DFT results

## Ni5Ag3 (Fmmm), -3.6% uniaxial strain along [100]
r²SCAN results
V/N: 12.9 Å^3/atom